{"compound": "LiGaTe2", "space_group": "R3m", "system": "(11-20) surface, 6.6 Å film", "method": "r2SCAN", "electron affinity χ [eV]": 4.31}
{"compound": "AlB3N4", "space_group": "Cm, #8", "method": "PBEsol", "enthalpy of mixing ΔH_mix from the P63mc end members BN and AlN [meV per atom]": 290.4}
{"compound": "YGaO3", "space_group": "R32, #155", "method": "PBEsol", "computed E_g [eV]": 3.14}
{"compound": "ordered WS1.5Se0.5", "space_group": "Pmc21, #26", "system": "sheet, 1-layer", "method": "SevenNet-0+D3(BJ) (machine-learned potential)", "cleavage energy E_cl [J/m^2]": 0.51}
{"compound": "MgPbO2", "space_group": "P4/nmm", "system": "(100) surface, 6.0 Å film", "method": "HSE06@PBE", "VBM depth below vacuum [eV]": 5.47}
{"compound": "CaSrF4", "space_group": "R-3m", "system": "(11-20) surface, 4.0 Å film", "method": "HSE06@PBE", "computed direct band gap [eV]": 7.892}
{"compound": "HfZrZn", "space_group": "I4mm, #107", "method": "PBEsol", "formation energy [eV per atom]": -0.18}
{"compound": "(110) ZrCoBi surface", "space_group": "F-43m, #216", "system": "film thickness 6.6 Å", "method": "SCAN", "remark": "doubtful: the gap is so narrow that the bands may be crossed or inverted", "computed direct band gap [eV]": 0.037}
{"compound": "GdYSb2", "space_group": "R-3m, #166", "system": "substitutional calcium impurity at the gadolinium site, 1-in-7 replacement", "method": "PBE", "remark": "doubtful", "substitution energy E_sub [eV]": 0.73}
{"compound": "AlH3", "space_group": "R-3c", "system": "(11-20) surface, 4.4 Å film", "method": "PBE", "VBM depth below vacuum [eV]": 6.43}
{"compound": "Bi2V2O7Cl", "space_group": "P1", "system": "middle pair", "method": "PBE0", "computed HOMO-LUMO energy gap ΔE_HL [eV]": 3.763, "total spin magnetic moment of the cell [μ_B]": 2, "maximum atom-resolved spin moment [μ_B]": 0.719}
{"compound": "yttrium tantalate", "space_group": "P21, #4", "method": "GW (G0W0@PBEsol)", "computed E_g [eV]": 4.67, "expt.": "YTaO4 (phase not stated): optical gap = 5.2 eV (luminescence excitation spectrum)"}